Simulation summary

* B4SbP3 (space group P-43m, no. 215): DFT-PBEsol theoretical E_gap 0.80 eV
* In3GaSe3S (space group P3m1), at 2 GPa: r²SCAN+rVV10 theoretical E_gap 0.92 eV
* ceria (CeO2), -2% axial strain in the [110] direction: DFT-HSE06 theoretical E_gap 3.46 eV [experimental value: unstrained CeO2 (cubic, Fm-3m): band gap = 3.2 eV]
* AlYO3 (space group R3m, no. 160), using the ScAlO3 cell parameters: TPSS theoretical E_gap 3.38 eV
* SnSi3CGe3 (space group Pmm2), -2.4% biaxial strain in the (001) plane: DFT-r2SCAN theoretical E_gap 0.00 eV
* Ga3AlAs3Sb (space group Amm2): HSE06@PBE theoretical E_gap 0.95 eV
* Cs2Ge2Br3I3 (space group Pmmm), at 1.5 GPa: HSE06@PBE theoretical E_gap 0.79 eV
* AlBN2 (space group Amm2, no. 38), at a pressure of 1.5 GPa: DFT-HSE06 theoretical E_gap 3.84 eV